DFT results

| Compound | Symmetry | System | Method | Remark | Result |
|---|---|---|---|---|---|
| Al(C2H5)I2 adsorbate on D0₂₃-type ZrAl3(110), Al termination | - | - | detailed balance with unit sticking on rev-vdW-DF2 | this method missed its lab check on binding energies; some starts fell apart, so it may be short-lived | log₁₀ of the desorption rate coefficient in s⁻¹ at 200 °C -4.7; log₁₀ of the desorption rate coefficient in s⁻¹ at 300 °C -0.8; log₁₀ of the desorption rate coefficient in s⁻¹ at 400 °C 1.9 |
| wurtzite CdS (P63mc) with In on 6.25% of the Cd sites (1.2×10²¹ cm⁻³) | - | periodic array of neutral dopants, at the undoped r2SCAN+rVV10 lattice, no spin-orbit coupling | r²SCAN | not checked against measurements | Fermi level referenced to the CBM in the charged, jellium-compensated undoped cell with as many conduction electrons 1.357 eV |
| substitutional Na on the Cu site in amorphous Cu50Zr50 | - | mean over sites | RPBE on r2SCAN geometries | not checked against measurements; a learned potential made the glass | substitutional formation energy referenced to bulk Na and bulk Cu 2.43 eV |
| Si(111):H (1 H per top Si) | - | etch step (*Si)SiBr3 + HBr(g) → *SiH + SiBr4(g) (HBr breaking the last Si-Si back bond), 1.15 nm² cell | r2SCAN+rVV10 | - | ZPE correction to E_ads (before reaction) 0.02 eV; ZPE correction to the reaction energy (separated reactants → separated products) 0.06 eV |
| α-Al2O3(0001) bearing 15.3 bridging OH per nm² (hydroxylated) | - | reaction O-H* + GeH4 → O-GeH3* + H2 (first ligand exchange), 1.37 nm² cell | r2SCAN+rVV10 | - | length of the new germanium–oxygen bond in the reaction product 1.76 Å |
| extra Au atom in organosilicate glass (SiCOH) with CH2 as a quarter of its bridges | - | charge +3, Fermi level at mid-gap, mean over cells' lowest sites | DD-PBE0 on r2SCAN geometries | not checked against measurements; the glass is a bond-switching model | solution energy relative to a free Au atom 5.98 eV |
| polar Pca2₁ phase of HfO2 with 6.25 cat.% Al and 3.12 cat.% W | - | stress-free, one quasi-random Hf29Al2WO64 cell, uniform polarization reversal through the tetragonal structure | r²SCAN | the same calculation in r2SCAN+rVV10 missed its lab check; the tetragonal structure is distorted; real films switch at far lower fields | ideal coercive field from the steepest point of the switching energy profile, forward 10.1 MV/cm; intrinsic switching field from the maximum slope of the energy path, backward 9.8 MV/cm |
| bare wurtzite ZnO(10-10) | - | ordered monolayer of the amine C10H6F17N (R-NH2 → RNH2*, R = 1H,1H,2H,2H-perfluorodecyl) | BEEF-vdW on rev-vdW-DF2 geometries | this kind of calculation missed its lab check | grafting density σ with minimum energy per molecule (σ = 1.99, 2.39 or 2.98) 2.98 molecules/nm² |
| N vacancy with added H and F near the interface of Al2O3 on GaN(0001) | - | 1.5 Å into the GaN from interface 1, the Ga face, (0001), of GaN against Al2O3 | HISS | one site in one model; the same calculation in HSE06 missed its lab check | Et − Ev (+1/-1), GaN 3.40 eV |
| amorphous indium-gallium oxide (1:2 In:Ga) | - | O atom (bonded to 1 In and 1 Ga; to 1 In and 2 Ga without the defect; 3.61 Å from the defect) at an O vacancy (charge +2; the missing O was bonded to 1 In and 2 Ga; nearest metals Ga at 2.1 Å, Ga at 2.2 Å, In at 2.9 Å, In at 3.3 Å and Ga at 3.4 Å) | r²SCAN | not checked against measurements; a learned potential made the glass; without the cell's charged background, about 0.2 eV higher per unit of positive charge; with the core hole its sign may differ | O 1s binding energy shift in the initial-state approximation, relative to the O mean in the pristine film 0.27 eV; initial-state O 1s core-level binding energy shift relative to the same atom in the defect-free structure 0.07 eV |
| 4H-SiC(0001) with one Si–H bond at every outermost Si atom | - | band of the antisymmetric C-H stretch of CH3 bonded to N (the 3rd highest in wavenumber of 3 such; 6 modes per cell) at the reacting site after the step Si-H* + Hf(NMe2)4 → Si-Hf(NMe2)3* + HNMe2, 1.0 nm² cell | r2SCAN+rVV10 | the product may have lower forms | harmonic band position averaged over modes with intensities as weights 2986 1/cm; Morse-corrected vibrational frequency 2854 1/cm; ω_harm (D in place of H) 2211 1/cm |
| Ta2N (tantalum nitride) | P-3m1 | freestanding 0.58-nm-diameter nanowire oriented along the [2-1-10] direction, 6 atoms per repeat, as Ta4N2 | PBEsol on rescaled r2SCAN geometries | - | Fermi-level DOS per atom 0.842 states/(eV atom) |